With harmonic transition-state theory on RPBE//rev-vdW-DF2, we obtain for dissociation of H from adsorbed SiHOC(CH<sub>3</sub>)(CHC(CH<sub>3</sub>)(O)), leaving SiOC(CH<sub>3</sub>)(CHC(CH<sub>3</sub>)(O))* with H* also adsorbed, at Ir(100) (remark: the barrier may be far too high, as the top wasn't joined to the reactant; no saddle, as the path falls straight to the products) a log10 of the forward rate constant in s⁻¹ (200 °C) of 9.2, a log10 of the forward rate constant in s⁻¹ (300 °C) of 10.1, a log10 of the forward rate constant in s⁻¹ (400 °C) of 10.6 and a log10 of the backward rate constant in s⁻¹ (300 °C, per site at unit coverages) of 3.8.

With harmonic transition-state theory on optB88-vdW//rev-vdW-DF2, we obtain for cyclo[CH<sub>2</sub>CHCHCH<sub>2</sub>CHCHCHCH]* + O* → cyclo[CH<sub>2</sub>CHCHCHCHCHCHCH]* + OH* on Rh(100) (remark: the same calculation in rev-vdW-DF2 missed its lab check on barriers) a log10 of the forward rate constant in s⁻¹ (200 °C, per site at unit coverages) of 1.7, a log10 of the forward rate constant in s⁻¹ (300 °C, per site at unit coverages) of 3.6, a log10 of the forward rate constant in s⁻¹ (400 °C, per site at unit coverages) of 4.9 and a log10 of the backward rate constant in s⁻¹ (300 °C, per site at unit coverages) of -0.6.

Calculations on H<sub>2</sub>O* + F* → HF* + OH* on Mo(321) (10.8 F/nm² precoverage) (in-plane cell area 1.11 nm²) with harmonic transition-state theory on rev-vdW-DF2 (remark: this method missed its lab check on clean surfaces' barriers) yield a log10 of the forward rate constant in s⁻¹ (200 °C, per site at unit coverages) of 9.6, a log10 of the forward rate constant in s⁻¹ (300 °C, per site at unit coverages) of 9.9, a log10 of the forward rate constant in s⁻¹ (400 °C, per site at unit coverages) of 10.1 and a log10 of the backward rate constant in s⁻¹ (300 °C, per site at unit coverages) of 8.6.

With harmonic transition-state theory on RPBE//rev-vdW-DF2, we obtain for C<sub>2</sub>H<sub>2</sub>* → CHC* + H* on the Al-terminated Ni<sub>2</sub>Al<sub>3</sub>(10-11) surface a log10 of the forward rate constant in s⁻¹ (200 °C) of -2.7, a log10 of the forward rate constant in s⁻¹ (300 °C) of 0.1, a log10 of the forward rate constant in s⁻¹ (400 °C) of 2.1, a log10 of the backward rate constant in s⁻¹ (300 °C, per site at unit coverages) of 4.1 and a log10 of the reaction probability per collision from the gas (300 °C) of 0.0.